Calculated properties

MgAu2O4 (space group I41/a); r2SCAN meta-GGA; energy of formation: -1.0 eV per atom
Zr2Si3 (space group Pmmn); r2SCAN meta-GGA; energy of formation: -0.8 eV per atom
MgHfN2 (space group I41/amd); r2SCAN meta-GGA; energy of formation: -1.7 eV per atom
RbCaN (space group P4/nmm); r²SCAN+rVV10; energy of formation: -0.4 eV per atom
Cs2PbVBr6 (space group Fm-3m); r²SCAN+U+rVV10; energy of formation: -1.5 eV per atom
MgNiN (space group P-6m2); DFT (PBEsol); energy of formation: -0.4 eV per atom
ZnBeBr4 (space group I222); r²SCAN+rVV10; energy of formation: -1.0 eV per atom
Ba2Ge (space group Pnma); r2SCAN meta-GGA; energy of formation: -0.6 eV per atom